DFT results

Q: What does PBEsol give for MgZn2O3 (space group Cc) (-3% uniaxial strain along [001])?
A: The a-axis lattice constant is 9.724 Å, the unit-cell parameter b is 5.686 Å, the unit-cell parameter c is 5.957 Å, the density is 4.786 g cm⁻³, the avg. NN distance r_NN is 1.964 Å and the min. Zn–1NN distance is 1.966 Å.

Task: estimate the PBEsol result for FePtNi2 (space group R-3m) (-0.5% uniaxial strain along [0001]).
Answer: a-axis lattice constant 2.610 Å, unit-cell parameter c 24.51 Å, density 12.68 g cm⁻³, avg. NN distance r_NN 2.479 Å, min. Ni–1NN distance 2.436 Å and maximum distance from Ni to its first-shell neighbors 2.643 Å

Q: What does rev-vdW-DF2 give for YbGeAsCl (space group R3m)?
A: The a-axis lattice constant is 3.928 Å, the unit-cell parameter c is 22.67 Å, the density is 5.856 g cm⁻³ and the avg. NN distance r_NN is 2.660 Å.

When SrAgBi (P63/mmc) is measured, a = 4.876, c = 8.48 Å (BeZrSi type).
Task: estimate the PBE result for SrAgBi (space group P6_3/mmc).
Answer: a-axis lattice constant 4.944 Å, unit-cell parameter c 8.781 Å, density 7.226 g cm⁻³ and avg. NN distance r_NN 3.103 Å

Task: estimate the PBE result for GeSi5 (space group P3m1) (+1% biaxial strain in the (0001) plane).
Answer: a-axis lattice constant 3.925 Å, unit-cell parameter c 19.22 Å, density 2.759 g cm⁻³, avg. NN distance r_NN 2.395 Å, min. Ge–1NN distance 2.414 Å and maximum distance from Ge to its first-shell neighbors 2.446 Å

Q: What does PBEsol give for InGaAl6N8 (space group Pm) (-2.4% uniaxial strain along [010])?
A: The a-axis lattice constant is 5.539 Å, the unit-cell parameter b is 3.089 Å, the unit-cell parameter c is 10.29 Å, the density is 4.322 g cm⁻³, the avg. NN distance r_NN is 1.899 Å and the min. N–1NN distance is 1.833 Å.

Task: estimate the PBE result for B2S2Te (space group I4_1md) (-1.2% uniaxial strain along [110]).
Answer: a-axis lattice constant 6.229 Å, unit-cell parameter c 8.751 Å, density 4.174 g cm⁻³, avg. NN distance r_NN 2.008 Å, min. Te–1NN distance 2.259 Å and maximum distance from Te to its first-shell neighbors 2.259 Å

Q: What does PBEsol give for HgSnN2 (space group R3m) (+2.4% uniaxial strain along [11-20])?
A: The a-axis lattice constant is 3.554 Å, the unit-cell parameter c is 17.58 Å, the density is 8.838 g cm⁻³, the avg. NN distance r_NN is 2.104 Å, the min. N–1NN distance is 2.025 Å and the maximum distance from N to its first-shell neighbors is 2.376 Å.

Q: What does PBE+D3(BJ) give for Zr2Pd3AlCl2 (space group I-4m2) (at 1.5 GPa)?
A: The a-axis lattice constant is 3.471 Å, the unit-cell parameter c is 25.75 Å, the density is 6.420 g cm⁻³, the avg. NN distance r_NN is 2.577 Å, the min. Pd–1NN distance is 2.454 Å and the maximum distance from Pd to its first-shell neighbors is 2.738 Å.

When unstrained SiO2 (amorphous, fused quartz) is measured, the density is 2200 kg/m³ (298 K).
Q: What does PBEsol give for SiO2 (space group Fddd) (+1% uniaxial strain along [100])?
A: The a-axis lattice constant is 4.786 Å, the unit-cell parameter b is 9.477 Å, the unit-cell parameter c is 14.72 Å, the density is 2.391 g cm⁻³, the avg. NN distance r_NN is 1.617 Å and the min. O–1NN distance is 1.611 Å.

Task: estimate the PBE result for PrMn10Si2 (space group P4/nmm).
Answer: a-axis lattice constant 8.465 Å and unit-cell parameter c 4.753 Å

Task: estimate the PBEsol result for Sc5InN6 (space group C2/m) (-1% biaxial strain in the (100) plane).
Answer: a-axis lattice constant 10.55 Å, unit-cell parameter b 3.155 Å, unit-cell parameter c 8.913 Å, density 5.231 g cm⁻³, avg. NN distance r_NN 2.200 Å and min. Sc–1NN distance 2.170 Å

Task: estimate the PBEsol result for BaCa3O4 (space group C2/m) (-1.5% biaxial strain in the (010) plane).
Answer: a-axis lattice constant 11.46 Å, unit-cell parameter b 3.521 Å, unit-cell parameter c 6.092 Å, density 4.416 g cm⁻³, avg. NN distance r_NN 2.359 Å and min. Ba–1NN distance 2.586 Å

Task: estimate the PBE result for Sr2ZrCN4 (space group C2/m).
Answer: a-axis lattice constant 11.54 Å, unit-cell parameter b 3.028 Å, unit-cell parameter c 6.438 Å, density 4.975 g cm⁻³, avg. NN distance r_NN 2.134 Å and lattice parameter β (conventional cell) 97.14 °

Q: What does r2SCAN give for Ag5CuSn2 (space group Pmm2) (-1% uniaxial strain along [010])?
A: The a-axis lattice constant is 4.741 Å, the unit-cell parameter b is 5.836 Å, the unit-cell parameter c is 5.218 Å, the density is 9.664 g cm⁻³, the avg. NN distance r_NN is 2.876 Å and the min. Sn–1NN distance is 2.883 Å.

Task: estimate the PBEsol result for Ga3PAs2 (space group P3m1).
Answer: a-axis lattice constant 3.949 Å, unit-cell parameter c 9.673 Å, density 4.956 g cm⁻³ and avg. NN distance r_NN 2.400 Å